DFT results

* ScPtNiCu [Pmmm, No. 47]: optB88-vdW electronic DOS in a window of about ±0.2 eV centered on the Fermi energy 0.246 states/eV per atom, Fermi-surface average of v_F 3.662 10⁵ m/s
* Pt3AuCd4 [P4/mmm, No. 123], in the Pt3AuZn4 lattice: DFT (r2SCAN) electronic DOS in a window of about ±0.2 eV centered on the Fermi energy 0.211 states/eV per atom
* PdAgBr6 [C2/m, No. 12]: rev-vdW-DF2 electronic DOS in a window of about ±0.2 eV centered on the Fermi energy 0.352 states/eV per atom
* Ba2Pb2Sb2O [I4/mmm]: WC electronic DOS in a window of about ±0.2 eV centered on the Fermi energy 0.180 states/eV per atom
* Pt5Au3 [R-3m], on the lattice of Pt5Pd3: DFT-PBEsol (remark: doubtful) electronic DOS in a window of about ±0.2 eV centered on the Fermi energy 0.762 states/eV per atom
* ordered Sn0.625Si0.375 [P-4m2, No. 115]: MS2 electronic DOS in a window of about ±0.2 eV centered on the Fermi energy 0.065 states/eV per atom
* NaCl-type InP, uniaxial strain ε = +0.8% along [110]: GAM electronic DOS in a window of about ±0.2 eV centered on the Fermi energy 0.586 states/eV per atom, Fermi-surface average of v_F 5.975 10⁵ m/s, strain energy per atom 0.473 meV atom⁻¹, applied uniaxial stress (σ > 0 for tension) 0.769 GPa
* TaCoNi2 [Pmmn, No. 59]: DFT-PBEsol electronic DOS in a window of about ±0.2 eV centered on the Fermi energy 0.557 states/eV per atom, ΔE relative to Amm2 27.44 meV atom⁻¹
* Ca2IrGaO6 [C2/m, No. 12], +1.5% biaxial strain parallel to (010): GAM electronic DOS in a window of about ±0.2 eV centered on the Fermi energy 0.406 states/eV per atom, DOS spin polarization near E_F -89.77 %, maximum local spin moment 1.046 μB
* HfPd8 [I4/mmm, No. 139], uniaxial strain ε = +1% along [001]: DFT-PBEsol electronic DOS in a window of about ±0.2 eV centered on the Fermi energy 0.958 states/eV per atom, strain energy per atom 0.634 meV atom⁻¹, applied uniaxial stress (σ > 0 for tension) 1.133 GPa
* Cu3Sn [P63/mmc, No. 194]: DFT (r2SCAN) (remark: doubtful) electronic DOS in a window of about ±0.2 eV centered on the Fermi energy 0.268 states/eV per atom
* Mg3Cu3Sb4 [P-43m]: DFT (r2SCAN) electronic DOS in a window of about ±0.2 eV centered on the Fermi energy 0.414 states/eV per atom
* V2Si [I4/mmm, No. 139]: hybrid DFT (HSE06) electronic DOS in a window of about ±0.2 eV centered on the Fermi energy 0.313 states/eV per atom, Fermi-surface average of v_F 5.389 10⁵ m/s
* LiNbPt2 [P4/mmm, No. 123], +2% biaxial strain parallel to (001): LAK electronic DOS in a window of about ±0.2 eV centered on the Fermi energy 0.616 states/eV per atom, Fermi-surface average of v_F 5.247 10⁵ m/s, strain energy per atom 6.512 meV atom⁻¹, average in-plane stress (tensile positive) 3.074 GPa
* Lu3CAs [Cmcm, No. 63]: DFT-PBEsol electronic DOS in a window of about ±0.2 eV centered on the Fermi energy 0.739 states/eV per atom
* YSc4Ru5 [P4/mmm]: vdW-DF2 (remark: doubtful) electronic DOS in a window of about ±0.2 eV centered on the Fermi energy 0.847 states/eV per atom
* Ti3IrPt2Si3 [P3m1, No. 156]: DFT (LDA) (remark: doubtful: the average over energy may be far from the value at the Fermi level itself, and can even change the other way) electronic DOS in a window of about ±0.2 eV centered on the Fermi energy 0.480 states/eV per atom
* Co6AgCu [C2/m, No. 12]: DFT-PBEsol electronic DOS in a window of about ±0.2 eV centered on the Fermi energy 1.223 states/eV per atom, DOS spin polarization near E_F -75.04 %, maximum local spin moment 1.718 μB
* Fe4PdAl5 [P4/mmm]: DFT (LDA) electronic DOS in a window of about ±0.2 eV centered on the Fermi energy 0.875 states/eV per atom, DOS spin polarization near E_F -51.76 %, maximum local spin moment 0.779 μB
* W6InSn [Pm-3, No. 200]: hybrid DFT (HSE06) electronic DOS in a window of about ±0.2 eV centered on the Fermi energy 0.417 states/eV per atom
* Fe3Al2Sn [P-3m1]: DFT-PBEsol electronic DOS in a window of about ±0.2 eV centered on the Fermi energy 1.010 states/eV per atom, DOS spin polarization near E_F -54.83 %, maximum local spin moment 0.444 μB, magnetocrystalline anisotropy energy (positive for an easy axis) 0.001 meV atom⁻¹, K_u 0.009 MJ/m³, μ_orb of the most magnetic element 0.023 μB
* LaZnAl2Si [I4mm, No. 107]: DFT-PBEsol electronic DOS in a window of about ±0.2 eV centered on the Fermi energy 0.487 states/eV per atom
* Al3NiS6 [R-3, No. 148]: DFT (r2SCAN) electronic DOS in a window of about ±0.2 eV centered on the Fermi energy 0.316 states/eV per atom, DOS spin polarization near E_F 88.73 %, maximum local spin moment 0.995 μB
* Ti2Mo5 [R-3m, No. 166]: hybrid DFT (HSE06) electronic DOS in a window of about ±0.2 eV centered on the Fermi energy 0.618 states/eV per atom
* Y2Cr2C3 [C2/m, No. 12]: vdW-DF3-opt1 electronic DOS in a window of about ±0.2 eV centered on the Fermi energy 0.662 states/eV per atom
* PtAl [P63/mmc]: OFR2 electronic DOS in a window of about ±0.2 eV centered on the Fermi energy 0.247 states/eV per atom, Fermi-surface average of v_F 9.882 10⁵ m/s
* Pd2NiSi4 [C2/m], -0.8% uniaxial strain along [100]: DFT-PBEsol (remark: doubtful: it relaxed to a cell whose proportions differ from the given one's by over 8%) electronic DOS in a window of about ±0.2 eV centered on the Fermi energy 0.334 states/eV per atom, strain energy per atom 0.174 meV atom⁻¹, applied uniaxial stress (σ > 0 for tension) -0.694 GPa
* RuRh3Al4 [P4/mmm]: DFT (LDA) electronic DOS in a window of about ±0.2 eV centered on the Fermi energy 0.174 states/eV per atom, G_H 129.1 GPa, polycrystalline Young's modulus (Hill) 326.1 GPa, c11 402.5 GPa, c12 143.8 GPa, c13 141.2 GPa
* Ag3In [I4/mmm, No. 139], +1.6% strain along the [001] axis, no transverse cell relaxation: DFT (r2SCAN) electronic DOS in a window of about ±0.2 eV centered on the Fermi energy 0.289 states/eV per atom, Fermi-surface average of v_F 12.94 10⁵ m/s, strain energy per atom 1.553 meV atom⁻¹, applied uniaxial stress (σ > 0 for tension) 1.595 GPa
* Pd2B [Pnnm, No. 58]: hybrid DFT (HSE06) electronic DOS in a window of about ±0.2 eV centered on the Fermi energy 0.198 states/eV per atom
* NiGe2SeTe2 [I4/mmm, No. 139], in the SnGe2SeTe2 lattice: DFT (r2SCAN) electronic DOS in a window of about ±0.2 eV centered on the Fermi energy 0.648 states/eV per atom
* ordered Ta0.5Nb2.5Ir [P-4m2, No. 115]: hybrid DFT (HSE06) electronic DOS in a window of about ±0.2 eV centered on the Fermi energy 0.266 states/eV per atom